crystal, symmetry, case, functional, remark, substitution energy [eV]
trigonal Mo₆Ta₂Ti, No. 162, "Mn_Mo center, 1 in every 18 substituted", r²SCAN+rVV10, -, 0.79
monoclinic S₇TeW₄, No. 6, "I_S center (site 6 of 7), 1 in every 28 substituted", r²SCAN+rVV10, -, 2.60
tetragonal Al₂LaY, No. 123, "Cd_Al center, 1 in every 16 substituted", r²SCAN+SOC, -, 0.03
trigonal MoN (molybdenum mononitride), No. 159, "Pt_Mo center (site 1 of 2), 1 in every 24 substituted", MACE-MPA-0 (machine-learned potential), -, 3.80
tetragonal CuGa₂Te₄, No. 111, "Bi_Te center, 1 in every 16 substituted", GGA-PBEsol, -, 0.67
Ta2WMoN4, P2/m, "V substituting for Ta (site 2 of 2), 1 in 8", r²SCAN+SOC, doubtful: it includes the strain energy of another functional's geometry, -0.11
monoclinic AsRh₄Sn₃, No. 6, "Pd_Rh center (next to 1 As, 2 Rh and 5 Sn), 1 in every 16 substituted", r²SCAN, -, -0.17
orthorhombic PdSr₄Zn₃, No. 25, "Al_Zn center (site 3 of 3), 1 in every 12 substituted", SevenNet-l3i5 (machine-learned potential), -, 0.12
monoclinic MoSe₇TeW₃, No. 6, "Sb_Se center (site 5 of 7), 1 in every 28 substituted", r²SCAN+D3(BJ), -, 2.27
cinnabar-type cadmium telluride, No. 152, "Mo_Cd center, 1 in every 12 substituted", r²SCAN, -, 2.73
chalcopyrite silver gallium diselenide, No. 122, "Ru_Ga center, 1 in every 10 substituted", GGA-PBEsol, -, 2.73
hexagonal LaN₃Zn₃, No. 194, "Al_Zn center (4-fold site), 1 in every 18 substituted", HSE06, doubtful: it includes the strain energy of another functional's geometry, -1.39
fcc iron, -, "Cd_Fe center, 1 in every 27 substituted", SevenNet-l3i5 (machine-learned potential), -, 1.45
trigonal AgGaP₂Se₆, No. 163, "Ge_Ga center, 1 in every 4 substituted", SevenNet-l3i5+D3(BJ) (machine-learned potential), -, 0.81
orthorhombic SrY₂O₄ (strontium yttrium oxide), No. 63, "Ba_Sr center, 1 in every 4 substituted", SCAN+rVV10, doubtful: it includes the strain energy of another functional's geometry, 0.43
trigonal Au₃Pt₂Y₃, No. 157, "Zr_Y center, 1 in every 9 substituted", r²SCAN, -, 0.77